| crystal | functional | remark | result | expt. |
|---|---|---|---|---|
| Pm-3m NiAl(110) on R-3c GaF3(10-14) | r2SCAN+rVV10 | this method failed a lab check: work of separation | W_sep 1.44 J m-2 | - |
| monolayer ZrS2 on RuO2(110) | r2SCAN+rVV10 | - | unrelaxed interfacial cleavage energy 0.329 J m-2; vertical separation dz at the interface 2.41 angstrom; WF of the contact 5.52 eV; vacuum level (VL) shift due to the added sheet 0.0794 eV | - |
| Pm-3m ScPt3(100) on R-3m KLaS2(10-14) | r2SCAN+rVV10 | this method failed a lab check: work of separation | W_sep 1.32 J m-2 | - |
| Pnma CaZrO3(010) on P4/nmm Bi2OS2(001) | r2SCAN+rVV10 | - | W_sep 1.15 J m-2; shortest interatomic distance across the interface 2.78 angstrom; interface dipole -0.435 eV | - |
| InP (100)/Si (100) interface | r2SCAN+rVV10 with HSE06 band edges | - | barrier height for holes going from InP to Si -0.417 eV; barrier height for electrons going from Si to InP -0.151 eV | the interface of Si with InP: valence band offset = 0.57 eV (in size, photoemission), conduction band offset = 0.41 eV (in size, (110) face, amorphous Si overlayer, photoemission) |
| Fm-3m Fe3Al(111) on P-3m1 Ge2As2Te5(0001) | r2SCAN+rVV10 | this method failed a lab check: work of separation | W_sep 1.83 J m-2 | - |
| hexagonal BN (0001)/CaO2 (001) interface | r2SCAN+rVV10 | - | W_sep 0.382 J m-2; shortest interatomic distance across the interface 2.83 angstrom; interface dipole 0.00471 eV | - |
| LiGaO2 (010)–Cu (111) interface | r2SCAN+rVV10 | - | film–substrate separation 1.79 angstrom | - |